Calculated properties

With r2SCAN meta-GGA, we obtain for In on Hf's site next to Nb on Hf's site in monoclinic HfO2 (space group P21/c) (net spin 0 μB at charge 0 and 1 μB at charge -1) (remark: from an extrapolated curve; such barriers missed their lab check, and real ones can be far lower) a classical capture barrier from the configuration-coordinate curves (electron capture at charge 0) of 0.05 eV.

With HSE06 on r2SCAN geometries, we obtain for an In atom (bonded to 6 O; 2.81 Å from the defect) at interstitial H (charge -1; as H on metal; nearest metals Zn at 1.7 Å, Zn at 2.0 Å, In at 2.0 Å, In at 2.8 Å and Zn at 3.3 Å) in indium zinc oxide (amorphous, 1 In per 2 Zn) (remark: such values missed their lab check, which had only other elements; a learned potential made the glass; it may ionize in a larger cell; usually not the lowest form at this charge) a quadrupole coupling C_Q of ¹¹⁵In of -103 MHz.

Calculations on the reaction NH3* + F* → NH2* + HF* on Ru(0001) precovered with 11.8 F per nm² (in-plane cell area 1.02 nm²) with harmonic transition-state theory on optB88-vdW//rev-vdW-DF2 (remark: the same calculation in rev-vdW-DF2 missed its lab check on clean surfaces' barriers) yield a log10 of the forward rate constant in s⁻¹ (200 °C, per site at unit coverages) of -3.5, a log10 of the forward rate constant in s⁻¹ (300 °C, per site at unit coverages) of -0.6 and a log10 of the forward rate constant in s⁻¹ (400 °C, per site at unit coverages) of 1.4.

With r2SCAN ΔSCF on r2SCAN+rVV10 geometries, we obtain for a Co atom (bonded to N and 3 C) of intact adsorbed Co(CO)3(NO) on clean Rh(111) (surface concentration Γ = 1.01 nm⁻²) (remark: not checked against measurements; at best metastable, as a reacted form is lower; less sure for a transition metal in a compound) a core-level Co 2p3/2 binding-energy shift (relative to Co bonded to N and 3 C in gaseous Co(CO)3(NO), after adding the adsorbate-free surface's work function) of -3.55 eV, an initial-state part of the Co 2p3/2 shift (relative to Co bonded to N and 3 C in gaseous Co(CO)3(NO), after adding the adsorbate-free surface's work function) of -0.83 eV and a final-state (screening) part of the Co 2p3/2 shift (relative to Co bonded to N and 3 C in gaseous Co(CO)3(NO), after adding the adsorbate-free surface's work function) of -2.72 eV.